We ran GGA-PBEsol on Fe3Li3Se4 (Cm) (on the lattice of Fe3Cu3Se4) and found that its magnetic moment per atom is 0.83 μB/atom.

When Al3CuAg3Pt (P4mm) is calculated with LDA, the computed electronic band gap is 0.00 eV.